{"formula": "β-Ga2O3 (010) surface without adsorbates", "case": "surface Ga atom (bonded to 3 O, and to O of the adsorbate; 0.1 Å below the adsorbate-free surface's top heavy atom; Ga-O 1.81 to 1.87 Å, Ga-adsorbate O 1.89 Å) beside reacted HCOOH (split into CHO2 (on Ga) and H (on O)), at a coverage of 0.73/nm²", "xc": "r2SCAN ΔSCF on r2SCAN+rVV10 geometries", "remark": "its lab check passed, but had no case like this; the surface is metastable, as it has a lower form; other products may be lower", "core-level Ga 2p3/2 binding-energy shift (relative to the substrate's own line) [eV]": 0.83, "initial-state part of the Ga 2p3/2 shift (relative to the substrate's own line) [eV]": 0.67, "final-state (screening) part of the Ga 2p3/2 shift (relative to the substrate's own line) [eV]": 0.16}